DFT results

Formula; Case; Functional; Remark; Intensity-weighted mean harmonic frequency [cm⁻¹]
α-cristobalite SiO2(101) surface with 4.9 single silanol groups per nm²; "band of the Si-O stretch of OH bonded to Si (mixed with the bend of OH bonded to Si; motion of the slab's own bonds; the higher in wavenumber of 2 such; 4 modes per cell) at the reacting site after the step O-H* + Si(nPr)(OMe)3 → O-Si(nPr)(OMe)2* + MeOH, 1.6 nm² surface cell"; rev-vdW-DF2; "such values missed their lab check in r2SCAN+rVV10; the product may have lower forms"; 943